Calculated properties

- V3Re4N5 [P-6m2], (0001) surface: r2SCAN E_surf 1.3 J m-2
- Ba2ZnS3 [Pnma], (001) surface: r2SCAN E_surf 0.5 J m-2
- La2SrSb5Se4S8(101) surface [No. 1]: r2SCAN E_surf 0.3 J m-2
- Fe8Ga [C2/m], (60-1) surface: r2SCAN E_surf 2.4 J m-2
- Zn3CuPt9Ni2Sc(101) surface [No. 47]: r2SCAN E_surf 1.6 J m-2
- Zn2GeTe4(11-23) surface [No. 164]: r2SCAN+rVV10 E_surf 0.3 J m-2
- barite-type barium chromate(VI), (110)-oriented surface, no spin: r2SCAN+U E_surf 0.5 J m-2
- B5AsP4 [I-4], (321) surface: r2SCAN+rVV10 (remark: may be polar) E_surf 2.4 J m-2
- Ga2Ni3GeSi3(401) surface [No. 64], no spin: r2SCAN E_surf 1.3 J m-2
- Fe3Al4 [C2/m], (40-3) surface: r2SCAN E_surf 1.8 J m-2
- CoSn2 (cobalt distannide) [No. 140], (332)-oriented surface: r2SCAN E_surf 0.8 J m-2
- B4C (tetraboron carbide) [No. 8], (201)-oriented surface: r2SCAN (remark: may be polar) E_surf 3.6 J m-2
- InSeS(111) surface [No. 14]: r2SCAN+rVV10 (remark: perhaps lowered by a distortion) E_surf 0.4 J m-2
- Sr2CdWO6 [P21/c], (010) surface: r2SCAN E_surf 1.0 J m-2
- β-silver orthomolybdate(311) surface: r2SCAN E_surf 0.5 J m-2
- Zn7Cd7CuGdTe8Se8(11-3) surface [No. 8]: r2SCAN+rVV10 E_surf 0.4 J m-2